{"compound": "fragmentation of surface-bound CH₂C(CH₂)NCH into CH₂C(CH₂)N and CH adsorbates on NiSi(010) (Ni and Si in the terminating layer, unit cell edges b < a < c)", "method": "r2SCAN+rVV10//rev-vdW-DF2", "remark": "the same calculation in rev-vdW-DF2 missed its lab check; the saddle has no imaginary mode on a rigid slab", "reaction barrier measured from the adsorbed reactant [eV]": 1.14}
{"compound": "*RuOF₄ → *RuF₄ + *O on C₂H₅*-precovered Ru(0001), 4.9 C₂H₅* nm⁻²", "system": "supercell area of 1.02 nm²", "method": "RPBE//rev-vdW-DF2", "remark": "the layer has a lower arrangement that the search missed; the saddle has no imaginary mode on a rigid slab; the search may have missed a lower arrangement of the layer", "reaction barrier measured from the adsorbed reactant [eV]": 0.21, "transition-state energy relative to that on the clean surface, both referenced to the gas phase [eV]": 0.78}
{"compound": "the reaction Ir(EtCp)(chd)* → Ir(chd)* + (EtCp)* on Ir(211)", "system": "chd: 1,3-cyclohexadiene", "method": "optB88-vdW//rev-vdW-DF2", "remark": "the same calculation in rev-vdW-DF2 missed its lab check; an adsorbate's ring lies on the surface, and has nearly left its metal", "reaction barrier measured from the adsorbed reactant [eV]": 0.11}
{"compound": "*HCOOH → *COOH + *H on C₆H₆*-precovered Mo(110), 1.7 C₆H₆* nm⁻²", "system": "supercell area of 1.75 nm²", "method": "RPBE//rev-vdW-DF2", "remark": "the barrier may be too high, as the path starts above the reactants' lowest state", "reaction barrier measured from the adsorbed reactant [eV]": 0.19, "reverse barrier referenced to the products adsorbed separately [eV]": 0.69}
{"compound": "elementary step N₂* → 2N* on the Rh(100) surface", "method": "optB88-vdW//rev-vdW-DF2", "remark": "the same calculation in rev-vdW-DF2 missed its lab check", "reaction barrier measured from the adsorbed reactant [eV]": 1.35, "transition-state level on the energy profile, with the gas-phase reactant as zero [eV]": 0.71}
{"compound": "reaction Si3H8* → SiH3SiH2* + SiH3* on Ni-terminated δ-Ni2Si(100) (axes b < a < c) precovered with 5.7 CO per nm²", "system": "supercell area of 1.05 nm²", "method": "rev-vdW-DF2", "remark": "this method missed its lab check on clean surfaces' barriers; the layer rearranges into a higher form than its reference, and a lower one may exist; it may split as it lands; the barrier may be too high, as the path starts above the reactants' lowest state", "reaction barrier measured from the adsorbed reactant [eV]": 0.91}
{"compound": "the reaction Ti(CH3)Cl3* → Ti(CH2)Cl3* + H* on Si-terminated C54-TiSi2(111) precovered with 8.8 Si per nm²", "system": "1.36 nm² cell", "method": "rev-vdW-DF2", "remark": "this method missed its lab check on clean surfaces' barriers; only an estimate, as no saddle converged", "reaction barrier measured from the adsorbed reactant [eV]": 0.88, "transition-state level on the energy profile, with the gas-phase reactant as zero [eV]": 0.39}
{"compound": "reaction Ru(EtCp)* → Ru(cyclo[C(CH2CH2)CHCHCHCH])* + H* on Al/Ru-terminated RuAl(110)", "method": "RPBE//rev-vdW-DF2", "reaction barrier measured from the adsorbed reactant [eV]": 0.84}